Simulation summary

crystal & symmetry & theory & remark & result \\
\hline
C$_{14}$H$_{4}$Cl$_{6}$N$_{4}$ & P$\bar{1}$, triclinic & rVV10 & - & lowest optical phonon at the zone centre (negative if imaginary) 44.72 cm⁻¹ \\
VBa$_{2}$O$_{4}$ & I4/mmm, tetragonal & optB88-vdW & - & density of states within about 0.2 eV of the Fermi level 0.427 states/eV per atom; spin polarisation near the Fermi level 86.20 %; largest spin moment on one atom 0.787 μB \\
FeCo$_{3}$ & P6$_{3}$/mmc, hexagonal & PET-OMat-S (machine-learned potential) & - & bulk modulus 141 GPa \\
Pt7Co & Fm-3m & HISS & doubtful & volume 14.8 Å³/atom \\